At the HSE06 ΔSCF on r2SCAN geometries level, Al_Zr-Al_Zr in m-zirconia (charge 0, atom: Al with 6 O at 1.84 to 2.20 Å, part of the defect) (remark: such values missed their lab check, which had only other elements) shows a core-level Al 2p binding-energy shift (relative to Al on Zr's site at charge -1) of -0.43 eV. At the rev-vdW-DF2 level, the reaction Rh(MeCp)(chd)(g) + 15/2 H2(g) → Rh(s) + C6H6(g) + 6 CH4(g) (chd: 1,3-cyclohexadiene) (remark: this method missed its lab check, putting depositions too far uphill) shows an electronic reaction energy of -6.72 eV, a reaction free energy with each gas at 1 bar (200 °C) of -5.24 eV, a reaction free energy with each gas at 1 bar (300 °C) of -5.15 eV and a reaction free energy with each gas at 1 bar (400 °C) of -5.03 eV. According to r2SCAN ΔSCF on r2SCAN+rVV10 geometries, an O atom (in C11H10Co2O5; bonded to C; O-C 1.18 Å) of the adsorbed product of the step CCTBA → CO* + C11H10Co2O5* (CCTBA dissociates at its Co-C bond) on bare Co(0001) (coverage 1.19 per nm²) (remark: its lab check passed, but had no case like this; the product may have lower forms) has a core-level O 1s binding energy (from the Fermi level, calibrated to one measured line) of 531.24 eV. According to harmonic transition-state theory on r2SCAN+rVV10//rev-vdW-DF2, the reaction Cu(P(CH3)3)(Cp)* → Cu(P(CH3)3)* + (Cp)* on Al-terminated θ-CuAl2(001) precovered with 21.9 Cu per nm² (cell cross-section 1.83 nm^2) (remark: the same calculation in rev-vdW-DF2 missed its lab check on clean surfaces' barriers; the layer has a lower arrangement that the search missed; the saddle has no imaginary mode on a rigid slab; the layer is metastable; may be too fast, as any rise to the separated fragments isn't counted) has a log10 of the reaction probability per collision from the gas (300 °C) of 0.0. According to PBEsol on HSE06 geometries, Ta_Hf-N_i in monoclinic hafnium oxide (charge +1, spin 1/2, about C1 symmetry, nucleus: O with 2 Hf at 2.07 Å and 1 Ta at 2.09 Å, 2.61 Å from the atom with the most spin) (remark: this charge is never the stable one) has an isotropic ¹⁷O hyperfine coupling a of -6.56 MHz, an axial ¹⁷O hyperfine coupling b (A∥ = a + 2b) of -5.40 MHz and a net spin on the atom (in its Voronoi cell) of 0.033 electrons. According to DFT (LDA), Pca2₁ Hf0.5Zr0.5O2 with 12.5% Ti on the cation sites ((111) growth plane, -2% biaxial strain, disorder represented by a single quasi-random Hf14Zr14Ti4O64 supercell) (remark: not checked against measurements) has a lattice constant a of 5.123 Å, a lattice constant b of 4.919 Å and a lattice constant c of 4.950 Å. At the DD-r2SCAN + one-dimensional multiphonon theory with HSE06 coupling level, Hf on Al's site next to interstitial H in α-Al2O3 (space group R-3c) (net spin 0 μB at charge +2 and 1 μB at charge +1, in a metastable form at charge +1) (remark: one charge is never the lowest (negative U); the pair isn't bound at some charges; from an extrapolated curve; such values missed their lab check badly, and real capture can be far faster) shows a direct multiphonon capture cross-section at 300 K (electron capture at charge +2) of 2.8e-16 cm². At the DFT-r2SCAN level, tin (space group I4_1/amd, no. 141) (β-Sn-type lattice, uniaxial tension in the [100] direction, transverse and shear stresses relaxed) (remark: past the peak, where the crystal may have given way) shows a transverse strain (along [010], at 5% tensile strain) of -4.9 %. According to PBEsol + Landauer transport, Mn at the Σ3 (111)[1-10] symmetric tilt grain boundary (coherent twin) in fcc Ir (substituting for Ir, 1.3 solute atoms per nm²) (remark: the same calculation in r2SCAN missed its lab check on pure metals' clean boundaries; what a magnetic solute adds depends strongly on the functional; may not be converged) has a specific resistance added to the clean boundary's of 0.0561 fΩ m², a specific resistance of 0.153 fΩ m², a mean electron reflection probability of 22.6 % and a Landauer conductance per area of 1.482 ×10¹⁵ S/m². According to DFT-HSE06, substitutional nitrogen on the oxygen site in the vicinity of the polar-face 4H-SiC/SiO2 interface (0.9 Å into the amorphous SiO2 from interface 1, the Si face, (0001), of 4H-SiC against SiO2, at a site bonded to 2 Si, Fermi level at the VBM of 4H-SiC, against N2 molecules and O2 molecules) (remark: one site in one model; its rebonding leaves an atom further out short of a bond; not converged with the cell's size; not checked against measurements) has a formation energy (charge +2) of 5.68 eV. At the r2SCAN molecular dynamics level, the recoil ejection of Zn(OH2) from the surface of rearranged form of amorphous InGaZnO4 with OH, then modified (added HF: 5.2 per nm²) (kick along the outward normal to the group Zn(OH2) as a whole, which has 2 Zn-O and 2 Zn-F bonds to the surface and whose Zn lies 2.09 Å below the highest atom, 1.16 nm² cell at 0 K, one trajectory after a recoil of 14.45 eV, the departing fragment being the kicked atoms with any ligands that hung on them, less any that have broken away) (remark: may be off, as the trajectory didn't conserve energy well; a learned potential made the glass) shows a kinetic energy of the departing fragment along the normal (at 94.3 fs) of 0.77 eV, a kinetic energy of the departing fragment along the normal (at 126.86 fs) of 0.78 eV, a kinetic energy of the departing fragment along the normal (at 177.81 fs) of 0.23 eV and a kinetic energy of the departing fragment along the normal (at 235.62 fs) of 0.73 eV. According to r2SCAN+rVV10, monoclinic (P21/c) ZrO2 with Sc on 6.25% of the cation sites and H on 3.12% of the anion sites (stress-free, one quasi-random Zr30Sc2O62H2 cell) has an effective coordination number of Sc of 6.8, a mean bond length of Sc of 2.149 Å, an effective coordination number of Zr of 6.7, a mean bond length of Zr of 2.138 Å, an effective coordination number of O of 3.5 and a mean bond length of O of 2.140 Å. According to r2SCAN with semicore states, a Ga atom (bonded to 4 O at 1.80 to 1.88 Å) in amorphous InGaZnO_x (In/Ga/Zn molar ratio 2/1/2) (defect-free quenched configuration #6) (remark: such values missed their lab check; a learned potential made the glass) has a quadrupole coupling C_Q of ⁷¹Ga of -17.5 MHz. According to transition-state theory with Eckart tunneling on CCSD(T)//ωB97X-D3(BJ), the gas-phase protolysis In(CH3)2F + HF → In(CH3)F2 + CH4 (remark: the same calculation in ωB97M-V missed its lab check on rates; its basis overbinds saddles with such heavy atoms, so the barrier is probably too low) has a log10 of the rate constant in cm³ molecule⁻¹ s⁻¹ (100 °C, high-pressure limit) of -17.9, a log10 of the rate constant in cm³ molecule⁻¹ s⁻¹ (200 °C, high-pressure limit) of -16.9, a log10 of the rate constant in cm³ molecule⁻¹ s⁻¹ (300 °C, high-pressure limit) of -16.1 and a log10 of the rate constant in cm³ molecule⁻¹ s⁻¹ (400 °C, high-pressure limit) of -15.6. According to HISS, O on F's site in CaF2 (space group Fm-3m) (net spin 1 μB at charge +2 and 0 μB at charge +1) has a mass-weighted displacement ΔQ between the charge states (+2/+1) of 4.01 amu^½ Å and a largest displacement of an atom between the charge states (+2/+1) of 0.33 Å. At the transition-state theory on PBEsol level, a single Ag adatom at an A step (with a square microfacet) of Ti(0001) (remark: the same calculation in r2SCAN+rVV10 missed its lab check on barriers; the prefactor is assumed, and may be tenfold off) shows a rate per path of descending the step by exchange (25 °C) of 50000 s⁻¹, a rate per path of descending the step by exchange (100 °C) of 1.6e+06 s⁻¹, a rate per path of descending the step by exchange (250 °C) of 8.2e+07 s⁻¹ and a rate per path of descending the step by exchange (400 °C) of 7.3e+08 s⁻¹.